With HSE, we obtain for tetragonal Nb2FePtSn2 in I-42d a computed widest band gap in the vicinity of the Fermi level of 1.106 eV and a computed energy separation between the highest filled and lowest empty states of 1.106 eV.